{"formula": "As1 Te2 Tl1", "sg": "R3m, no. 160", "case": "neutral Te vacancy defect (Vac_Te) (site 2 of 2), cell size N_atoms = 28", "xc": "HSE06 hybrid DFT", "theoretical widest DOS gap near the Fermi level E_F [eV]": 0.906, "theoretical occupied-unoccupied gap [eV]": 0.000, "expt.": "undoped As1 Te2 Tl1 (amorphous): optical gap = 0.62 eV (300 K)"}
{"formula": "bixbyite Y₂O₃", "case": "Y-site Lu (Lu_Y) (site 2 of 2), substitution level 1/16", "xc": "HSE06 hybrid DFT", "theoretical widest DOS gap near the Fermi level E_F [eV]": 5.658, "theoretical occupied-unoccupied gap [eV]": 5.658, "expt.": "undoped Y2O3 (cubic, Ia-3): band gap = 5.6 eV"}
{"formula": "Te1 Zn1", "sg": "P6₄22, no. 181", "case": "Zn-site Hg (Hg_Zn), substitution level 1/12", "xc": "HSE06 hybrid DFT", "theoretical widest DOS gap near the Fermi level E_F [eV]": 1.055, "theoretical occupied-unoccupied gap [eV]": 1.055, "expt.": "undoped Te1 Zn1 (F-43m): band gap = 2.26 eV (bulk)"}
{"formula": "Bi2 O10 Se3", "sg": "C2/c, no. 15", "case": "Se-site Te (Te_Se) (4-fold site), substitution level 1/6", "xc": "PBE0", "theoretical widest DOS gap near the Fermi level E_F [eV]": 4.871, "theoretical occupied-unoccupied gap [eV]": 4.871}
{"formula": "Mg2 O4 Si1", "sg": "Cmc2₁, no. 36", "case": "Si-site Sb (Sb_Si), substitution level 1/6", "xc": "SCAN", "theoretical widest DOS gap near the Fermi level E_F [eV]": 2.336, "theoretical occupied-unoccupied gap [eV]": 0.558, "expt.": "undoped Mg2 O4 Si1 (forsterite, Pnma): band gap = 7.8 eV"}
{"formula": "Cd1 Te7 Zn6", "sg": "R3m, no. 160", "xc": "r2SCAN meta-GGA", "theoretical widest DOS gap near the Fermi level E_F [eV]": 1.461, "theoretical occupied-unoccupied gap [eV]": 1.461}
{"formula": "Mg2Y3CrS8", "sg": "R-3m", "case": "Br substituting for S (next to 1 Mg and 3 Y), 1 in 16", "xc": "WC", "theoretical widest DOS gap near the Fermi level E_F [eV]": 0.703, "theoretical occupied-unoccupied gap [eV]": 0.000}
{"formula": "F6 Ga1 Tl1", "sg": "R-3, no. 148", "case": "Ga-site Zn (Zn_Ga), substitution level 1/4", "xc": "DD-PBE0", "remark": "doubtful: the run may have ended in a false, metastable or unconverged electronic or spin state", "theoretical widest DOS gap near the Fermi level E_F [eV]": 4.433, "theoretical occupied-unoccupied gap [eV]": 0.000, "largest atomic spin magnetic moment [μ_B]": 0.182}